At the vdW-DF3-opt1 level, Zr3IrRh2Zn3(10-10) surface in #189 (18.8 Å thick film) shows a vacuum work function of 4.09 eV.
At the DFT-r2SCAN level, HfZrRuRh(110) surface in #216 (4.6 Å thick film) shows a vacuum work function of 3.99 eV.
According to OFR2, RuRh4(10-11) surface in #166 (6.9 Å thick film) has a vacuum work function of 4.75 eV.
According to HSEsol, a (11-20)-oriented slab of Hf3TiP4 (thickness t ≈ 7 Å) has a vacuum work function of 4.10 eV.
According to DFT-r2SCAN, Ti2IrO5(100) surface in #12 (9.6 Å thick film) has a vacuum work function of 5.62 eV.
At the DFT-r2SCAN level, the (100) surface of MgNd2Ni2 in P4/mbm (3.7 Å film) shows a vacuum work function of 2.44 eV.
According to DFT-HSE06, half-Heusler ZrRuSb(110) surface (15.5 Å thick film) has a vacuum work function of 3.91 eV.
According to rev-vdW-DF2, ZrNi2Ge3(101) surface in #139 (7.7 Å thick film) has a vacuum work function of 4.88 eV.
According to DFT-HSE06, the (11-20) surface of ScHf2Zr4 in R-3m (6.4 Å film) has a vacuum work function of 3.17 eV.
At the DFT-PBEsol level, orthorhombic Cu2GeSe3(010) surface in #44 (17.5 Å thick film) shows a vacuum work function of 4.79 eV.
At the HISS level, Sc2ZrO(11-20) surface in #194 (4.7 Å thick film) shows a vacuum work function of 3.17 eV.
According to DFT-r2SCAN, Ta3WRu2(101) surface in #123 (6.0 Å thick film) has a vacuum work function of 4.26 eV.